formula, space group, functional, remark, ΔHf [eV atom⁻¹]
Pt2Ta2GeSi, No. 26, r2SCAN+rVV10, -, -0.6
Mg2CaBN3, No. 139, PET-OMAD-S (machine-learned potential), -, -0.9
Nb4Ta3, No. 160, PBEsol, -, 0.0
IrCuCsCl6, No. 149, LDA, doubtful: it includes the strain energy of another functional's geometry, -1.0
Bi2In3AgAu3, No. 20, LDA, doubtful: it includes the strain energy of another functional's geometry, -0.1
ZnSn4Se5, No. 79, r2SCAN, -, -0.4
CdPb2Te3, No. 139, SevenNet-0 (machine-learned potential), -, -0.4
CoNbScSi2, No. 12, r2SCAN, -, -0.7
Hg2Zn2Se3S, No. 6, PBEsol, -, -0.4
SnAl2O5, No. 58, SevenNet-0+D3(BJ) (machine-learned potential), -, -2.4
ordered GaP0.2As0.8, No. 166, r2SCAN, -, 0.0
Hg4Cd2S3Se3, No. 8, r2SCAN, -, -0.4